We ran DFT (r2SCAN) on SrPtSeO6 (space group P312, no. 149) (in the SrPtWO6 lattice) and found that its computed smallest direct gap is 2.198 eV.
We ran hybrid DFT (HSE06) on Fr2NaGaCl6 (space group Fm-3m, no. 225) and found that its computed band gap is 4.18 eV.
We ran PET-OMat-S (machine-learned potential) on RbSr2TaO5 (space group Immm, no. 71) and found that its shear modulus (Hill average) is 50.24 GPa, its Young's modulus (Hill average) is 128.3 GPa, its Poisson's ratio (Hill average) is 0.277, its longitudinal speed of sound in a polycrystal is 5.285 km/s, its transverse speed of sound in a polycrystal is 2.937 km/s and its elastic Debye temperature is 382.4 K.
When Ca3La3AsP2S3 (space group Cm, no. 8) is calculated with DFT (PBEsol), the bulk modulus is 63 GPa.
When TaTi3C2N2 (space group P-6m2, no. 187) is calculated with PET-OMat-S (machine-learned potential) (remark: without LO-TO splitting), the highest zone-center phonon frequency is 729 cm⁻¹.
We ran rev-vdW-DF2 on In4BiSb2Se (space group I-42m) and found that its density of states within about 0.2 eV of the Fermi level is 0.263 states/eV per atom.
We ran DFT (PBEsol) on Hf3Ti5In2 (space group C2) and found that its formation energy is -0.08 eV per atom.
When Sc3GeS2 (space group P-3m1, no. 164) is calculated with SG4, the volume is 18.1 Å³ per atom.
When In3Al2N2As3 (space group R3m) is calculated with MACE-MPA-0 (machine-learned potential), the formation energy is -0.16 eV per atom.
When Nb2Ru (space group I4/mmm, no. 139) is calculated with revTPSS, the formation energy is -0.19 eV per atom.
We ran PBEsol+D3(BJ) on 2H-silicon carbide (under +4.5% shear between [11-20] and [1-100]) and found that its energy relative to the unstrained cell is 12.93 meV/atom and its shear stress is 8.951 GPa.
When ZnMoN2 (space group P63/mmc, no. 194) (under biaxial strain of +0.5% in the (0001) plane) is calculated with HSE12, the computed smallest direct gap is 2.643 eV.
When ordered CsK0.5Rb0.5AuP (space group Pm, no. 6) is calculated with DFT (PBEsol), the volume is 31.2 Å³ per atom.
We ran DFT (PBEsol) on Mg4NiZn3 (space group P4/mmm, no. 123) and found that its density of states within about 0.2 eV of the Fermi level is 0.349 states/eV per atom.
When Mo3Cu (space group Immm) (on the lattice of Mo3Ag) is calculated with DFT (r2SCAN), the electron-phonon coupling constant λ is 0.844 and the electrons' mean free path at 300 K is 2.943 nm.
When Ti2Au (space group I4/mmm, no. 139) is calculated with DFT (PBEsol), the bulk modulus is 150 GPa.
We ran r2SCAN+D3(BJ) on Cs4BeAs2 (space group R-3m, no. 166) (remark: doubtful: it includes the strain energy of another functional's geometry) and found that its formation energy is -0.56 eV per atom.
When ordered IrBiSe0.75S0.25 (space group R3, no. 146) is calculated with DFT (r2SCAN), the mean electron effective mass is 0.32 electron masses.
When ordered Hf0.2Ti0.8S0.8Se1.2 (space group P3m1, no. 156) (uniaxial strain ∥ [1-100]: -3.6%, transverse dimensions constant) is calculated with r2SCAN+rVV10, the computed band gap is 0.00 eV.
When Na4Br3I (space group I-42m) is calculated with r2SCAN+D3(BJ)-ATM, the mean electron effective mass is 0.40 electron masses.
When BiAlF6 (space group R-3, no. 148) is calculated with GAM, the mean electron effective mass is 0.96 electron masses.
We ran revPBE0+SOC on BeCuGaS3 (space group Cm, no. 8) (in the BeCuGaSe3 lattice) and found that its computed band gap is 2.60 eV.
We ran DFT (r2SCAN) on Ni2In-type strontium fluoride (space group P63/mmc, no. 194) and found that its density is 4.972 g/cm³, its mean distance to the nearest neighbour is 2.513 Å, its lattice constant a is 4.125 Å, its lattice constant c is 5.693 Å and its shortest distance from Sr to another atom is 2.382 Å. Experiment gives SrF2 (Fm-3m) a density of 4.295 g/cm³ (220 K).
We ran r2SCAN+D3(BJ) on ordered Hf0.5Zr0.5Se1.25Te0.75 (space group Pm, no. 6) and found that its formation energy is -1.35 eV per atom.
We ran DFT (r2SCAN) on TaTi2MoCo2 (space group Fmm2) and found that its density of states within about 0.2 eV of the Fermi level is 1.014 states/eV per atom, its Drude plasma energy (mean over directions) is 2.576 eV and its resistivity times mean free path, ρλ (mean over directions) is 16.97 10⁻¹⁶ Ω m².
When TlSeS (space group P21/c, no. 14) is calculated with PET-OMat-S (machine-learned potential), the shear modulus (Hill average) is 8.30 GPa, the Young's modulus (Hill average) is 21.75 GPa, the Poisson's ratio (Hill average) is 0.310, the longitudinal speed of sound in a polycrystal is 2.305 km/s, the transverse speed of sound in a polycrystal is 1.209 km/s and the elastic Debye temperature is 128.5 K.
When YAlF6 (space group Fm-3m) is calculated with hybrid DFT (HSE06), the volume is 15.7 Å³ per atom.
When Sc2Ru3Pt (space group R-3m, no. 166) is calculated with DFT (r2SCAN), the formation energy is -0.58 eV per atom.
When CdTl4P4S (space group R3m, no. 160) (P = 1 GPa) is calculated with hybrid DFT (HSE06), the volume is 26.6 Å³ per atom.
When SrMg2Pt (space group R3m, no. 160) is calculated with DFT (r2SCAN), the resistivity at 300 K is 19.1 μΩ cm.
When YScAg (space group I4mm, no. 107) is calculated with SevenNet-l3i5 (machine-learned potential), the elastic constant C44 is 24.47 GPa, the Poisson's ratio (Hill average) is 0.318, the longitudinal speed of sound in a polycrystal is 3.525 km/s, the transverse speed of sound in a polycrystal is 1.821 km/s and the elastic Debye temperature is 208.5 K.
When CuHg2GaS4 (space group I-42m, no. 121) is calculated with PET-OMat-S (machine-learned potential), the shear modulus (Hill average) is 23.40 GPa, the Young's modulus (Hill average) is 61.97 GPa, the elastic constant C11 is 76.03 GPa, the elastic constant C12 is 47.85 GPa, the elastic constant C13 is 49.83 GPa and the elastic constant C33 is 82.07 GPa.